Simulation summary

## B5PAsSb3 (Imm2), at 1 GPa
DFT-HSE06 results
volume: 15.5 Å³ per atom

## Ga3AlNAs3 (Pm)
DFT-r2SCAN results
formation energy: -0.41 eV per atom

## ScIn2AlN4 (Amm2)
PET-MAD-S 1.6 (machine-learned potential) results
shear modulus (Hill average): 65.21 GPa
Young's modulus (Hill average): 170.8 GPa
Poisson's ratio (Hill average): 0.309
longitudinal speed of sound in a polycrystal: 6.660 km/s
transverse speed of sound in a polycrystal: 3.500 km/s
elastic Debye temperature: 484.1 K

## Cu2Al2SeSTe2 (C2)
PET-OMat-S (machine-learned potential) results
transverse speed of sound in a polycrystal: 2.342 km/s
elastic Debye temperature: 270.1 K

## SrGa2 (P6/mmm), on the lattice of LaGa2
DFT-r2SCAN results
resistivity from phonons at 300 K (in the basal plane): 28.66 μΩ cm
resistivity from phonons at 300 K (along c): 52.05 μΩ cm
electron-phonon coupling constant λ: 0.412
electrons' mean free path at 300 K: 6.423 nm

## PtIr3Ge2Si2 (Amm2)
DFT-r2SCAN results
density of states within about 0.2 eV of the Fermi level: 0.490 states/eV per atom

## W2TiSi2C5 (R3m)
PET-MAD-S 1.6 (machine-learned potential) results
shear modulus (Hill average): 96.49 GPa
Young's modulus (Hill average): 250.5 GPa
elastic constant C11: 328.9 GPa
elastic constant C12: 112.6 GPa
elastic constant C13: 142.4 GPa
elastic constant C33: 433.4 GPa

## V2Ni2GeSi (P4mm)
DFT-PBEsol results
remark: without LO-TO splitting
highest zone-center phonon: 441 cm⁻¹

## MnZn3Se4 (P-43m)
DFT-PBEsol results
formation energy: -0.49 eV per atom

## Mn3FeNi2 (P4/mmm)
vdW-DF-cx results
computed band gap: 0.00 eV

## Sr4ZrPb3O12 (P-1), +1.6% biaxial strain in the (010) plane
DFT-PBEsol results
computed smallest direct gap: 1.304 eV

## Ca2BiSbO6 (R3)
DFT-PBEsol results
remark: doubtful
hole mass (harmonic mean over directions): 2.541 m_e

## BaAg2HfSe3S (P1)
DFT-PBEsol results
volume: 26.3 Å³ per atom

## Mg2Hg4Te5Se (Cm)
DFT (LDA) results
remark: doubtful: it includes the strain energy of another functional's geometry
energy of mixing from MgHg2Te3 and MgHg2Se3 in the Imm2 structure: -4.448 meV/atom

## Nb2MoO8 (P1), +1.6% biaxial strain in the (001) plane
optB86b-vdW results
computed smallest direct gap: 2.620 eV

## half-Heusler TiRhBi
DFT (LDA) results
bulk modulus: 149 GPa

## SrGaAlS4 (P4/nbm)
DFT-PBEsol results
lowest optical phonon at the zone centre (negative if imaginary): 58.14 cm⁻¹
mean electronic relative permittivity: 5.211
long-wavelength refractive index (mean over directions): 2.283
birefringence (extraordinary less ordinary index): 0.203

## CsRhSe2 (R3m)
DFT-r2SCAN results
remark: without LO-TO splitting
highest zone-center phonon: 228 cm⁻¹

## Cd4MgTe5 (R3m)
TASK results
electron effective mass: 0.15 electron masses

## LiCdPTe4 (I-4)
DFT-HSE06 results
computed band gap: 1.45 eV

## CaGeP2O8 (C2/m)
SCAN+rVV10 results
formation energy: -2.64 eV per atom

## RbAsF4 (C2)
DFT-r2SCAN results
static dielectric constant: 6.0

## InAl2P2Bi (Cm)
DFT (LDA) results
remark: doubtful
hole mass (harmonic mean over directions): 0.335 m_e

## CdSnGeO5 (C2/c)
r²SCAN+D3(BJ) results
formation energy: -1.76 eV per atom

## HfS2 (P63mc)
r²SCAN+D3(BJ) results
lowest optical phonon at the zone centre (negative if imaginary): 18.89 cm⁻¹

## AgBiOSe (P4/nmm), +3% biaxial strain in the (110) plane
DFT-r2SCAN results
energy relative to the unstrained cell: 14.70 meV/atom
mean in-plane stress, positive in tension: 3.906 GPa

## HgMn4S2Te3 (R3m)
MS0 results
remark: not the ground state; doubtful: it includes the strain energy of another functional's geometry
formation energy: -0.49 eV per atom

## Ti2W3 (R-3m)
DFT (LDA) results
remark: without LO-TO splitting
highest zone-center phonon: 283 cm⁻¹

## Hf4CoAl (I422)
DFT-HSE06 results
volume: 19.0 Å³ per atom

## Li2ThGeSe2S2 (P2/m)
DFT-HSE06 results
remark: doubtful: the cell and its end members may not have kept one structure
energy of mixing from Li2ThGeSe4 and Li2ThGeS4 in the P2/m structure: 28.36 meV/atom

## CaMgPH (R-3m), -1% biaxial strain in the (11-20) plane
DFT-r2SCAN results
lowest optical phonon at the zone centre (negative if imaginary): 126.9 cm⁻¹

## Sr2FeO2F2 (I4/mmm), -3.6% uniaxial strain along [110]
DFT-HSE06 results
magnetic moment: 0.57 μB per atom